First-principles data

[MACE-MPA-0 (machine-learned potential)] Fe₄As₃PSe₄ [P1̄, No. 2], P1̄ chemical order, 50% hetero-pairs: bulk modulus B_0 = 130 GPa
[MACE-MPA-0 (machine-learned potential)] Fe₆Pd₅Ni [Immm, No. 71]: bulk modulus B_0 = 165 GPa
[MACE-MPA-0 (machine-learned potential)] Hf2FeSi [I-4m2]: bulk modulus B_0 = 135 GPa
[PBEsol] ordered Si₀.₁₂₅Ge₀.₈₇₅ [P4̄m2, No. 115]: bulk modulus B_0 = 72 GPa
[PBEsol] IrPtNi₂Al₄ [I4mm, No. 107]: bulk modulus B_0 = 194 GPa
[rigid-ion Morse (force field)] ordered Si₀.₅Ge₀.₅O₂ [Cmmm, No. 65]: bulk modulus B_0 = 295 GPa
[HISS] Cs2MnBr4 [I4/mmm] (remark: not the ground state): bulk modulus B_0 = 17 GPa
[PET-OMat-S (machine-learned potential)] K₂PdS₂ [Cmc2₁, No. 36]: bulk modulus B_0 = 33 GPa
[MACE-MPA-0 (machine-learned potential)] VCo₅Al₂ [R3̄m, No. 166]: bulk modulus B_0 = 207 GPa
[r²SCAN] Ti₂CoIrGe₂ [Pmc2₁, No. 26]: bulk modulus B_0 = 189 GPa
[PET-OMat-S (machine-learned potential)] Cu₂ZnGeS₄ [Aem2, No. 39]: bulk modulus B_0 = 74 GPa
[r²SCAN] Cs2PbCl2At2 [I4/mmm]: bulk modulus B_0 = 14 GPa
[PBEsol] CoNi2Cd [P4/mmm]: bulk modulus B_0 = 169 GPa
[SevenNet-l3i5 (machine-learned potential)] ordered Mg₀.₂Cd₀.₈S₀.₂Te₀.₈ [I4̄m2, No. 119]: bulk modulus B_0 = 37 GPa
[PBEsol] Rb₂MnI₆ [Fm3̄m, No. 225]: bulk modulus B_0 = 13 GPa
[PBEsol] Sr₂Pd₄ZnGe₃ [P4̄m2, No. 115], same cell size and shape as Sr₂Pd₄ZnSi₃: bulk modulus B_0 = 119 GPa
[r²SCAN] CaRhIn [Pnma]: bulk modulus B_0 = 77 GPa
[HSE06] AuPd₄In [Cmmm, No. 65] (remark: doubtful: it relaxed to a cell whose proportions differ from the given one's by over 8%): bulk modulus B_0 = 151 GPa
[MACE-MPA-0 (machine-learned potential)] W₂Mn₃Au [P6₃/mmc, No. 194]: bulk modulus B_0 = 259 GPa
[PBEsol] La3Mn2N3P2 [I4/mmm]: bulk modulus B_0 = 162 GPa
[PET-OMat-S (machine-learned potential)] NaCrSe₂ [P3̄m1, No. 164]: bulk modulus B_0 = 46 GPa
[PET-OMat-S (machine-learned potential)] Ti2Fe2Rh2SiAl [P-4m2]: bulk modulus B_0 = 208 GPa
[PBEsol] Li [Im3̄m, No. 229]: bulk modulus B_0 = 13 GPa [observed: bulk modulus 12 GPa (bcc)]
[vdW-DF2] InSeS [C2/m, No. 12]: bulk modulus B_0 = 33 GPa